Calculated properties

β-Ga2O3 (C2/m), Fe on Ga's site next to Sn on Ga's site, charge +1, spin 5/2, on the Ga site with 6 O at a mean 2.00 Å and the Ga site with 6 O at a mean 2.00 Å, about C1 symmetry, nucleus: Ga with 4 O at 1.83 to 1.86 Å, 3.26 Å from the atom with the most spin by PBEsol on HSE06 geometries (remark: the isotropic part lacks core polarization) => A_iso(⁶⁹Ga) 8.73 MHz, Ga-69 dipolar hyperfine constant A_dip (A∥ = A_iso + 2A_dip) 0.98 MHz
wurtzite GaN (P63mc), Sc dopant on a Ga site neighboring a Ga monovacancy, charge -1, spin 1, about Cs symmetry, nucleus: Ga with 4 N at 1.92 to 1.96 Å, 1.92 Å from the atom with the most spin, mean of 2 alike by PBEsol on HSE06 geometries (remark: the isotropic part lacks core polarization) => A_iso(⁶⁹Ga) -41.9 MHz, Ga-69 dipolar hyperfine constant A_dip (A∥ = A_iso + 2A_dip) 0.61 MHz